Calculated properties

compound	space group	system	theory	result
Fe2Pt2PdNi3	C2/m, #12	-	PBEsol+DMFT	maximum long-time d-shell magnetic moment in the paramagnetic phase 2.763 μB; maximum instantaneous local moment of a d shell 2.931 μB
TiBi2FeO6	R3, #146	neutral vacancy on the Bi sublattice (VBi) (site 1 of 2), 30 atoms/cell	PBEsol+DMFT	maximum long-time d-shell magnetic moment in the paramagnetic phase 4.707 μB; maximum instantaneous local moment of a d shell 4.736 μB
CrHfCN	P3m1	-	PBEsol+DMFT	maximum long-time d-shell magnetic moment in the paramagnetic phase 2.590 μB; maximum instantaneous local moment of a d shell 2.952 μB
MgMnSi	P4/nmm	(100) surface, 5.7 Å film	PBEsol+DMFT	maximum long-time d-shell magnetic moment in the paramagnetic phase 2.823 μB; maximum instantaneous local moment of a d shell 3.116 μB
Ru2Co3	P3m1, #156	-	PBEsol+DMFT	maximum long-time d-shell magnetic moment in the paramagnetic phase 0.838 μB; maximum instantaneous local moment of a d shell 1.650 μB
VAu6Ag	P4/mmm, #123	neutral vacancy on the Au sublattice (v_Au) (next to 4 Ag and 8 Au), 32 atoms/cell	PBEsol+DMFT	maximum long-time d-shell magnetic moment in the paramagnetic phase 3.249 μB; maximum instantaneous local moment of a d shell 3.423 μB
K2AuMnBr6	P-1, #2	substitutional Cs impurity at the K site (CsK), 1 of 6 replaced	PBEsol+DMFT	maximum long-time d-shell magnetic moment in the paramagnetic phase 4.263 μB; maximum instantaneous local moment of a d shell 4.347 μB
orthorhombic perovskite CuSeO3	-	-	PBEsol+DMFT	maximum long-time d-shell magnetic moment in the paramagnetic phase 0.890 μB; maximum instantaneous local moment of a d shell 0.956 μB
NbTe4	C2/c, #15	substitutional Au impurity at the Nb site (AuNb), 1 of 6 replaced	PBEsol+DMFT	maximum long-time d-shell magnetic moment in the paramagnetic phase 0.084 μB; maximum instantaneous local moment of a d shell 1.731 μB
BaEr2NiO5	Immm, #71	-	PBEsol+DMFT	maximum long-time d-shell magnetic moment in the paramagnetic phase 1.822 μB; maximum instantaneous local moment of a d shell 1.878 μB
Nb3S4	P63/m, #176	-	PBEsol+DMFT	maximum long-time d-shell magnetic moment in the paramagnetic phase 0.104 μB; maximum instantaneous local moment of a d shell 1.657 μB
VAl4O7	Cmcm, #63	-	PBEsol+DMFT	maximum long-time d-shell magnetic moment in the paramagnetic phase 2.955 μB; maximum instantaneous local moment of a d shell 3.010 μB
CaIrFeGe2	I-4m2, #119	substitutional Cu impurity at the Fe site (CuFe), 1 of 5 replaced	PBEsol+DMFT	maximum long-time d-shell magnetic moment in the paramagnetic phase 1.190 μB; maximum instantaneous local moment of a d shell 2.054 μB
Co6AlGe	P4/mmm, #123	-	PBEsol+DMFT	maximum long-time d-shell magnetic moment in the paramagnetic phase 1.635 μB; maximum instantaneous local moment of a d shell 1.872 μB
Ti2GaN	P63/mmc, #194	substitutional Co impurity at the Ga site (CoGa), 1 of 8 replaced	PBEsol+DMFT	maximum long-time d-shell magnetic moment in the paramagnetic phase 0.638 μB; maximum instantaneous local moment of a d shell 1.593 μB
CoAgCu	C2/m, #12	-	PBEsol+DMFT	maximum long-time d-shell magnetic moment in the paramagnetic phase 1.149 μB; maximum instantaneous local moment of a d shell 1.693 μB; m*/m_band 3.172